Simulation summary

At the RPBE ΔSCF on r2SCAN+rVV10 geometries level, a surface Ru atom (bonded to 6 Al and 4 Ru, and to Ru of the adsorbate; 0.1 Å above the adsorbate-free surface's top heavy atom; Ru-Al 2.56 to 2.66 Å, Ru-Ru 2.97 to 3.07 Å, Ru-adsorbate Ru 2.35 Å) beside intact adsorbed (benzene)(1,3-cyclohexadiene)ruthenium on bare RuAl(110) (coverage 1.00 per nm²) (remark: its lab check passed, but had no case like this; partly dissociated, with a bond stretched by over 18%; at best metastable, as a reacted form is lower) shows a binding energy offset of the ruthenium 3d5/2 photoemission peak from the substrate's own peak of 0.38 eV. According to RPBE ΔSCF on r2SCAN+rVV10 geometries, a Ru atom (bonded to 4 O, and to N of the surface) of intact adsorbed RuO4 on bare cubic TaN(100), distorted (coverage 0.65 per nm²) (remark: not checked against measurements; the thin slab distorts; the surface is metastable, as it has a lower form; partly dissociated, with a bond stretched by over 18%; may be in another magnetic state; the slab is probably too thin, so it may be 0.4 eV off; a bond of the surface opens; less sure for a transition metal in a compound) has a shift in Ru 3d5/2 core ionisation energy (binding energy plus adsorbate-free surface work function) relative to ruthenium attached to 4 O in RuO₄ gas of -12.08 eV.